Calculated properties

| crystal | space group | case | method | result |
|---|---|---|---|---|
| LiPdH | P4/mmm, no. 123 | - | PBEsol | mean density of states in a window of roughly ±0.2 eV centred on E_F 0.145 states/eV per atom |
| rubidium tetrabromoaurate(III) | P2₁/c, no. 14 | (001) surface, 8.7 Å film | mBEEF | calculated minimum direct band gap 2.008 eV |
| In2Se5 | I4/m | (100) surface, 3.6 Å film | PBEsol | calculated energy band gap 0.00 eV |
| (010) Mn₆Rh₅Pd surface | Cmmm, no. 65 | 19.1 Å film | r2SCAN | mean density of states in a window of roughly ±0.2 eV centred on E_F 0.698 states/eV per atom; spin polarisation in the vicinity of the Fermi level 52.05 %; maximum site-projected spin moment 4.250 μ_B |
| SiSTe | P-1 | Sb substituting for Si, 1 in 12 | rev-vdW-DF2 | substitution energy 1.38 eV |
| calcium subnitride | R3̄m, no. 166 | P incorporated on the N sublattice (PN), 1 in 16 | MACE-MPA-0 (machine-learned potential) | substitution energy 0.47 eV |
| YSiTe3 | P-31m | sheet, 2 layers | HISS | calculated energy band gap 1.85 eV |
| Sr₂AgZn₄Ga₃ | P4̄m2, no. 115 | neutral Ag antisite on the Ga site (AgGa) (5-fold site), 30-atom cell | r2SCAN+rVV10 | mean density of states in a window of roughly ±0.4 eV centred on E_F 0.378 states/eV per atom |